First-principles data

A film, in (10$\bar{1}$0) orientation, of FePt$_2$ (around 13 Å in thickness) was studied in PBEsol, where its DOS near E$_F$ (about ±0.2 eV) equals 0.853 states/eV per atom, its spin polarisation of the electronic states near the Fermi level equals -43.55 % and its maximum local spin moment equals 3.188 Bohr magnetons.

Ca2IrZn6 in P-3m1 was studied in LDA (remark: doubtful), where its DOS near E$_F$ (about ±0.2 eV) equals 0.337 states/eV per atom.

A (010)-oriented surface of Sr$_2$PdAg in P2$_1$/m (9.2-Å-thick slab) was studied in PBEsol, where its DOS near E$_F$ (about ±0.2 eV) equals 0.595 states/eV per atom.

Within optPBE-vdW, the (001) surface of ScPtAl in Pnma (3.8 Å film) is found to have a DOS near E$_F$ (about ±0.2 eV) of 0.793 states/eV per atom.

A (11$\bar{2}$0)-oriented surface of BaPd$_2$Ge in R$\bar{3}$m (8.7-Å-thick slab) was studied in rMS-RPBEl, where its DOS near E$_F$ (about ±0.2 eV) equals 0.823 states/eV per atom.

Within HSE06, a (010)-oriented surface of Sc$_2$ZrCoCu$_2$Al$_3$ in Amm2 (11.3-Å-thick slab) is found to have a DOS near E$_F$ (about ±0.2 eV) of 0.496 states/eV per atom.

Fe$_4$Rh$_5$Zn in P4/mmm was studied in r²SCAN+rVV10, where its DOS near E$_F$ (about ±0.2 eV) equals 0.464 states/eV per atom, its spin polarisation of the electronic states near the Fermi level equals -67.47 % and its maximum local spin moment equals 3.461 Bohr magnetons.

A (100)-oriented surface of Pd$_4$AgSn in C2/m (16.8-Å-thick slab) was studied in r2SCAN, where its DOS near E$_F$ (about ±0.2 eV) equals 0.421 states/eV per atom.

Within HISS, a (101)-oriented surface of BaYCo$_4$P$_4$ in P4/mmm (3.5-Å-thick slab) is found to have a DOS near E$_F$ (about ±0.2 eV) of 0.145 states/eV per atom, a spin polarisation of the electronic states near the Fermi level of 99.23 % and a maximum local spin moment of 1.496 Bohr magnetons.

Within OFR2, Ta$_3$Ni$_2$ in I4/mmm is found to have a DOS near E$_F$ (about ±0.2 eV) of 0.742 states/eV per atom.

A (001)-oriented surface of Mg$_4$In$_4$Sn in I4/mmm (8.8-Å-thick slab) was studied in PBEsol, where its DOS near E$_F$ (about ±0.2 eV) equals 0.534 states/eV per atom.

A (110)-oriented surface of Li$_2$Ta$_3$N$_5$ in C2/m (7.7-Å-thick slab) was studied in PBEsol, where its DOS near E$_F$ (about ±0.2 eV) equals 0.094 states/eV per atom.

Within HSE06, a (001)-oriented surface of V$_4$W$_5$ in C2/m (19.5-Å-thick slab) is found to have a DOS near E$_F$ (about ±0.2 eV) of 0.569 states/eV per atom.

A film, in (110) orientation, of LaCu$_2$ (around 13 Å in thickness) was studied in BEEF-vdW, where its DOS near E$_F$ (about ±0.2 eV) equals 0.723 states/eV per atom.

A (10$\bar{1}$0)-oriented surface of Y$_3$NiSn$_5$ in P$\bar{6}$2m (19.9-Å-thick slab) was studied in r2SCAN, where its DOS near E$_F$ (about ±0.2 eV) equals 0.491 states/eV per atom.

Within HSE06, a (100)-oriented surface of Sc$_3$FeC$_4$ in Immm (5.0-Å-thick slab) is found to have a DOS near E$_F$ (about ±0.2 eV) of 0.236 states/eV per atom, a spin polarisation of the electronic states near the Fermi level of 59.02 % and a maximum local spin moment of 3.025 Bohr magnetons.

Within LDA, a (100)-oriented surface of YVGe in P4/nmm (9.6-Å-thick slab) is found to have a DOS near E$_F$ (about ±0.2 eV) of 1.165 states/eV per atom and a maximum local spin moment of 0.000 Bohr magnetons.

Within TASK, the (101) surface of MnCo5 in P4/mmm (11.9 Å film) is found to have a DOS near E$_F$ (about ±0.2 eV) of 0.768 states/eV per atom, a spin polarisation of the electronic states near the Fermi level of -65.99 % and a maximum local spin moment of 3.651 Bohr magnetons.

Within PBEsol, the (10-10) surface of ZrRh3Zn2 in P-3m1 (3.8 Å film) (remark: doubtful) is found to have a DOS near E$_F$ (about ±0.2 eV) of 0.805 states/eV per atom.

Within PBEsol, the (10-10) surface of RhPt3 in R-3m (7.9 Å film) is found to have a DOS near E$_F$ (about ±0.2 eV) of 1.720 states/eV per atom.

Within r2SCAN, CoPd$_5$ in Cmmm is found to have a DOS near E$_F$ (about ±0.2 eV) of 0.957 states/eV per atom, a spin polarisation of the electronic states near the Fermi level of -48.39 %, a modulus of rigidity (Hill average) of 58.97 GPa, a polycrystalline Young's modulus (Hill) of 159.2 GPa, a maximum local spin moment of 2.378 Bohr magnetons and a Poisson's ratio ν$_H$ in the Hill approximation of 0.350.

A (10$\bar{1}$0)-oriented surface of CaAg$_2$Ga in R$\bar{3}$m (7.8-Å-thick slab) was studied in PBEsol, where its DOS near E$_F$ (about ±0.2 eV) equals 0.578 states/eV per atom.

A (110)-oriented surface of Zr$_5$RhZn$_4$ in P4/mmm (7.0-Å-thick slab) was studied in r2SCAN, where its DOS near E$_F$ (about ±0.2 eV) equals 1.051 states/eV per atom.

Within r2SCAN, a (100)-oriented surface of SrCa$_2$Zn$_2$ in I4/mmm (9.8-Å-thick slab) is found to have a DOS near E$_F$ (about ±0.2 eV) of 0.839 states/eV per atom.

Within r²SCAN+SOC, a (100)-oriented surface of Pt$_4$Pd$_4$Bi in I4/mmm (16.9-Å-thick slab) is found to have a DOS near E$_F$ (about ±0.2 eV) of 0.968 states/eV per atom.

A (001)-oriented surface of Au$_6$CuIn$_2$ in P4$_2$/mnm (6.0-Å-thick slab) was studied in r2SCAN (remark: doubtful), where its DOS near E$_F$ (about ±0.2 eV) equals 0.347 states/eV per atom.

The (110) surface of Zr4PtAg in P4/mmm (9.4 Å film) was studied in r2SCAN, where its DOS near E$_F$ (about ±0.2 eV) equals 1.013 states/eV per atom.

Within PBEsol, a (100)-oriented surface of Pd$_7$Ni$_5$ in C2/m (10.9-Å-thick slab) is found to have a DOS near E$_F$ (about ±0.2 eV) of 1.601 states/eV per atom, a spin polarisation of the electronic states near the Fermi level of -68.85 % and a maximum local spin moment of 0.890 Bohr magnetons.

A (100)-oriented surface of C49 HfGe$_2$ (5.7-Å-thick slab) was studied in PBEsol, where its DOS near E$_F$ (about ±0.2 eV) equals 0.781 states/eV per atom.

Within PBEsol, ScRhAu$_2$ in I4/mmm is found to have a DOS near E$_F$ (about ±0.2 eV) of 0.364 states/eV per atom, a mean magnitude of the group velocity on the Fermi surface of 3.724 10⁵ m/s, a modulus of rigidity (Hill average) of 71.55 GPa, a polycrystalline Young's modulus (Hill) of 188.7 GPa, a C11 of 240.9 GPa and a C12 of 157.1 GPa.

YBiSe in P4/nmm was studied in PBEsol (remark: doubtful), where its DOS near E$_F$ (about ±0.2 eV) equals 0.057 states/eV per atom.

Br$_4$Cl$_2$IrK$_2$ in C2/m was studied in MGGAC, where its DOS near E$_F$ (about ±0.2 eV) equals 0.453 states/eV per atom, its spin polarisation of the electronic states near the Fermi level equals -98.98 % and its maximum local spin moment equals 0.624 Bohr magnetons.